First-principles data

Within TASK, ordered Al0.625Ga0.375As (Pmm2, orthorhombic) is found to have a theoretical VBM–CBM gap of 2.10 eV. Co4NiPt4Cu intermetallic (Cm, monoclinic) (pressure: 4.5 GPa) was studied in r2SCAN, where its electronic density of states near the Fermi level (within about 0.2 eV) equals 0.807 states/eV per atom, its spin polarisation in the vicinity of the Fermi level equals -60.33 % and its maximum local spin moment equals 2.132 μ_B. Within vdW-DF-C09, tantalum molybdenum rhenium selenide (TaMoReSe6) (Cm, monoclinic) is found to have a theoretical VBM–CBM gap of 0.51 eV. Within r2SCAN, silver phosphide (Ag3P11) (Cm, monoclinic) (biaxially strained by -1.5% in the (001) plane) is found to have a hole conductivity effective mass (directional harmonic mean) of 0.348 m_e, a strain energy Es of 3.763 meV atom⁻¹ and a direction-averaged in-plane stress σip (positive for tension) of -1.957 GPa. HfTi2Fe3Co3Ga3 (Imm2, orthorhombic) was studied in HSE06, where its theoretical Eg (direct) equals 1.002 eV. ordered FeS0.25Te0.75 (P4mm, tetragonal) (biaxially strained by +1.5% in the (001) plane) was studied in r2SCAN+rVV10 (remark: doubtful), where its average volume per atom equals 21.6 Å^3/atom. Within r2SCAN, barium cobalt arsenide (BaCo6As2) (P4/mmm, tetragonal) ((001)-plane biaxial strain: +2.4%, cell clamped out of plane) is found to have an electronic density of states near the Fermi level (within about 0.2 eV) of 0.769 states/eV per atom, a spin polarisation in the vicinity of the Fermi level of -54.87 % and a maximum local spin moment of 2.075 μ_B. BaGeV2O8 (P-3m1, trigonal) was studied in PBEsol, where its theoretical VBM–CBM gap equals 3.03 eV.